Computed values

HISS predicts that the nitrogen-on-oxygen substitutional defect in amorphous indium-gallium-zinc oxide (In:Ga:Zn molar ratio of 10:1:1) (at the position of a host O atom formerly bound to In (2.07 Å), In (2.10 Å) and In (2.16 Å)) (remark: a learned potential made the glass; not checked against measurements, and a related check on crystals missed; a single hole may be bound too weakly; one site in one model) has a transition level below conduction band (+1/0) of 1.31 eV, a transition level below conduction band (0/-1) of -0.23 eV, a transition level above valence band (+1/0) of 1.69 eV and a transition level above valence band (0/-1) of 3.22 eV.

DFT (PBEsol) predicts that the W<sub>i</sub> defect in 3C-SiC (at the lowest point of the migration energy curve) (remark: not checked against measurements) has a relaxation volume (charge +1, Fermi level at the valence band top) of 21.0 Å³ and a relaxation volume (charge +1, Fermi level at the conduction band bottom) of 20.4 Å³.

PBEsol on r²SCAN+rVV10 geometries predicts that a slab model of the orthorhombic Pca21 ZrO<sub>2</sub> (101) surface (free-standing, 8 cation layers) (polar c axis, OH⁻ groups added to the positive face and H⁺ ions to the negative face, 2 of each per 37 Å² surface cell) (remark: not checked against measurements) has an energy of the crystal that it was cut from relative to the bulk monoclinic (P21/c) phase of 52.3 meV per cation.

HSE06 on r²SCAN geometries predicts that an In atom (bonded to 5 O; 3.59 Å from the defect) at an O vacancy holding one H (charge -1; as H on metal; the missing O was bonded to 1 In and 3 Zn; nearest metals Zn at 1.6 Å, Zn at 1.8 Å, In at 2.0 Å, Zn at 2.2 Å and Zn at 3.1 Å) in amorphous InGaZnO_x (In/Ga/Zn molar ratio 5/1/6) (remark: such values missed their lab check, which had only other elements; a learned potential made the glass; it may ionize in a larger cell; metals trap two of the electrons, and in HSE06 such forms are almost never as stable as charge +1) has a quadrupole coupling C_Q of ¹¹⁵In of -220 MHz.

DFT (r2SCAN) gives an O atom (bonded to 4 Zn; 3.74 Å from the defect) at interstitial H (charge -1; as a hydroxyl; nearest metals In at 2.4 Å, Zn at 2.5 Å, Zn at 2.6 Å, Zn at 2.8 Å and Zn at 2.9 Å) in amorphous In-Zn mixed oxide with a molar In-to-Zn ratio of 1:3 (remark: not checked against measurements; a learned potential made the glass; it may ionize in a larger cell; metals trap two of the electrons, and in HSE06 such forms are almost never as stable as charge +1; includes a lasting rearrangement of the glass; without the cell's charged background, about 0.2 eV higher per unit of positive charge; with the core hole its sign may differ) an initial-state O 1s binding-energy shift (relative to its element's mean in the defect-free film) of 0.19 eV and an initial-state O 1s binding-energy shift (relative to the same atom without the defect) of 0.20 eV.

LAK on r²SCAN geometries gives an In atom (bonded to 6 O; 3.06 Å from the defect) at interstitial H (charge -1; as H on metal; nearest metals Ga at 1.5 Å, In at 1.9 Å, In at 3.1 Å, Ga at 3.2 Å and Ga at 3.2 Å) in amorphous In-Ga mixed oxide with a molar In-to-Ga ratio of 1:1 (remark: such values missed their lab check, which had only other elements; a learned potential made the glass; usually not the lowest form at this charge) a quadrupole coupling C_Q of ¹¹⁵In of 290 MHz.

r²SCAN-D4/SMD//B3LYP-D4 gives Ti–N bond cleavage in Ti(OH)<sub>3</sub>-NHTi(OH)<sub>3</sub> (a cluster model of an oxidized titanium nitride surface) by HF<sub>2</sub>⁻ in aqueous solution (microsolvated by 3 extra waters, 1 mol/L etchant, metal binds the entering ligand first) (remark: this method missed its lab check; the change with temperature is unreliable; the metal has fewer neighbors than in many solids, so may react far more easily than its film; the metal may hold too few waters; ωB97M-V's barriers on metals are below measured ones; forms with a further bridge, which can be much lower, were left out) a log10 of the Eyring rate per bond in s⁻¹ (80 °C, 1 mol/L of etchant) of 8.5.

DFT (r2SCAN) gives a Zn atom (bonded to 4 O; 3.54 Å from the defect) at interstitial H (charge +1; as a hydroxyl; nearest metals Zn at 2.6 Å, Ga at 2.6 Å, Zn at 2.7 Å, In at 2.8 Å and In at 3.2 Å) in InGaZnO<sub>4</sub> quenched into the amorphous state at 3 K ps⁻¹ (remark: such values missed their lab check; a learned potential made the glass; includes a lasting rearrangement of the glass) a quadrupole coupling C_Q of ⁶⁷Zn of -13.1 MHz and a field-gradient asymmetry η of 0.16.